{"compound": "C10H12As2O8S2", "space_group": "No. 2", "method": "rVV10", "remark": "doubtful", "hole mass (harmonic mean over directions) [m_e]": 1.907}
{"compound": "InCs2H5", "space_group": "No. 123", "method": "DFT (r2SCAN)", "volume [Å³/atom]": 22.2}
{"compound": "AuNa2K3O2Te", "space_group": "No. 115", "method": "HISS", "calculated smallest direct gap [eV]": 3.200, "hole mass (harmonic mean over directions) [m_e]": 0.909}
{"compound": "Fe13Ge3", "space_group": "Pm-3m", "system": "-1.5% uniaxial strain along [111]", "method": "HSE12s", "net moment [μB/atom]": 2.31}